First-principles data

[MS-B86bl] Zn4Cd3O7 (space group Cm, No. 8), neutral vacancy on the O sublattice (site 4 of 7), 28-site supercell, all Δμ = 0 relative to the elemental phases (remark: doubtful: it includes the strain energy of another functional's geometry): formation enthalpy = 2.41 eV
[DFT-PBEsol] Nb4N5 (space group I4/m): E_form = -1.22 eV per atom
[DFT-PBEsol] Ga3Co2Ti3(10-10) surface (space group P-62m, No. 189), 22.8 Å slab: DOS near EF (about ±0.2 eV) = 0.674 states/eV per atom
[DFT-HSE06] SrAgO2 (space group P4/mmm), N substituting for O, 1 in 16 (remark: doubtful: it includes the strain energy of another functional's geometry): ΔE_sub = 4.86 eV
[DFT-HSE06] CoRuScP2 (space group I-4m2, No. 119) (remark: doubtful: it includes the strain energy of another functional's geometry): E_form = -0.99 eV per atom
[r2SCAN+D4] ordered In0.25Al0.75Te (space group P63mc, No. 186), As incorporated on the Te sublattice (site 1 of 4), 1 in every 24 substituted (remark: doubtful: it includes the strain energy of another functional's geometry): ΔE_sub = 0.88 eV
[EAM (force field)] CoNiCu6 (space group P3m1): lowest zone-center optical phonon frequency (negative if imaginary) = 39.04 cm^-1
[DFT-r2SCAN] NbHf2SiC4 (space group Pmc21, No. 26), neutral vacancy on the Si sublattice, 32-atom host supercell: mean outward NN displacement Δr around the defect = 0.266 angstrom, largest displacement of a host atom = 0.341 angstrom
[DFT-PBEsol] TiO (space group P-62m), Ce substituting for Ti (6-fold site), 16.7% Ce (remark: doubtful: the average over energy may be far from the value at the Fermi level itself, and can even change the other way): DOS near EF (about ±0.4 eV) = 0.762 states/eV per atom
[r2SCAN+D4] CuAg3 (space group P-6m2, No. 187): E_form = 0.09 eV per atom
[DFT-HSE06] Ag5NaAs2S8 (space group Pm, No. 6) (remark: doubtful): Im(ñ) at 589 nm = 0.119
[DFT (LDA)] ordered MoSe0.5Te1.5 (space group Pm, No. 6), nanosheet, 1L nanosheet: DOS near EF (about ±0.2 eV) = 0.254 states/eV per atom
[SOGGA] RhIr4 (space group R-3m, No. 166), neutral interstitial O, Rh-rich environment, 35 atoms per supercell (remark: doubtful: it includes the strain energy of another functional's geometry): formation enthalpy = 1.37 eV
[DFT-r2SCAN] AlInCaF6 (space group P312, No. 149), Na incorporated on the Ca sublattice, 1 in every 6 substituted: net spin magnetic moment per cell = 0.995 μB, maximum atom-resolved spin moment = 0.065 μB
[WC] silicon(IV) oxide (SiO2), film with its surfaces parallel to the (10-11) planes, thickness of about 14 Å, with substitution of the outermost O by Se: ionization energy = 5.74 eV
[DFT-PBEsol] Ga4Au7Y3 (space group P-1, No. 2), Al incorporated on the Ga sublattice (5-fold site), 1 in every 8 substituted: DOS near EF (about ±0.4 eV) = 0.483 states/eV per atom
[GAM] Bi4O7 (space group P-1, No. 2): electron effective mass m* = 1.31 m_0
[DFT-PBEsol] PtRhV2 (space group Cmmm, No. 65), neutral antisite vanadium on the Pt sublattice, 32-atom host supercell: DOS near EF (about ±0.4 eV) = 0.995 states/eV per atom
[DFT-r2SCAN] InPd2Sr (space group R-3m, No. 166): lattice parameter along the a axis = 4.627 angstrom, unit-cell parameter c = 15.48 angstrom
[DFT-PBEsol] GdAgIn (space group P-62m): cell volume per atom = 22.9 A^3/atom
[SevenNet-0 (machine-learned potential)] GaCoRhNb (space group I-4m2, No. 119) (remark: doubtful: it relaxed to a cell whose proportions differ from the given one's by over 8%): compression modulus = 181 GPa
[PBEsol+U+SOC] AlCrSe3 (space group P21/m, No. 11), nanosheet, 1L nanosheet: magnetic moment per atom = 0.60 μB per atom
[DFT-HSE06] VNb2Ta3C6(010) surface (space group C2/m, No. 12), 4.7 Å slab (remark: doubtful: it includes the strain energy of another functional's geometry): surface energy γ = 3.67 J/m²
[PBEsol+SOC] NiMg5O6 (space group C2/m, No. 12): maximum atom-resolved spin moment = 1.520 μB, magnitude of the largest atomic orbital magnetic moment = 0.132 μB
[DFT-PBEsol] AlMg3B8 (space group P6/mmm, No. 191), neutral antisite Al on the Mg sublattice (site 1 of 2), 48-atom host supercell: DOS near EF (about ±0.4 eV) = 0.173 states/eV per atom
[DFT-r2SCAN] Cu4PdPt5(101) surface (space group P4/mmm, No. 123), 10.8 Å slab: calculated electronic band gap = 0.00 eV
[rev-vdW-DF2] MnLiTlRbH6 (space group P3m1, No. 156): cell volume per atom = 13.6 A^3/atom
[DFT-r2SCAN] AgPdSr2(110) surface (space group Fm-3m, No. 225), 13.2 Å slab: surface energy γ = 0.59 J/m²
[DFT-HSE06] MnFeB2 (space group Amm2), (010) surface, 7.2 Å film: calculated electronic band gap = 0.00 eV
[DFT-HSE06] Zn2Pd3Hf3 (space group P63/mcm, No. 193), Li incorporated on the Pd sublattice, 1 in every 12 substituted: DOS near EF (about ±0.4 eV) = 0.495 states/eV per atom
[BLYP] Pd8Si2S (space group P-1, No. 2), neutral vacancy on the Si sublattice, 33-site supercell, all Δμ = 0 relative to the elemental phases (remark: doubtful: it includes the strain energy of another functional's geometry): formation enthalpy = 1.31 eV
[DFT-HSE06] Na2YBiTe4 (space group P2/m), Mg substituting for Bi, 1 in 4 (remark: doubtful: it includes the strain energy of another functional's geometry): ΔE_sub = -0.32 eV